[r2SCAN+rVV10] borophosphosilicate glass with three B and two P to 14 Si (modelled as Si28B6P4O75), reaction P=O + H2O → P(OH)-OH of one molecule with one P=O bond, at one 1.45 Å bond picked for a low transition state, with the attacked P bonded to 4 O, and the double bond's O to 1 P, at the transition state (remark: the glass is a bond-switching model; other bonds change too; the highest of 2 saddles; a higher saddle may lie on the way): q_Bader(attacked P) = 3.76 e, q_Bader(double-bond O) = -1.37 e, Bader charge on the O atom of the molecule = -1.43 e, partial charge (Bader) on the transferred H = 0.65 e
[rev-vdW-DF2//r2SCAN+rVV10] clean (110) surface of tungsten, MoCl5 adsorbed on a full inhibitor layer of 1-hexene (bound by BuCHCH2 → C6H11* + ½ H2; 3.4 per nm²), 1.48 nm² cell (remark: not checked against measurements; it binds more strongly between the inhibitors; the adsorbed precursor is ionized, so this holds only at about one per cell): energy of molecular adsorption, with negative values meaning bound = -1.87 eV